Computed values

amorphous InGaZnO4, O atom (bonded to 2 In and 2 Ga; to 1 In and 2 Ga without the defect; 3.28 Å from the defect) at interstitial H (charge +1; as a hydroxyl; nearest metals In at 2.6 Å, In at 2.7 Å, Ga at 3.0 Å, Ga at 3.0 Å and Zn at 3.4 Å) by HSE06 on r2SCAN geometries (remark: such values missed their lab check; a learned potential made the glass) → NQCC C_Q for ¹⁷O -2.91 MHz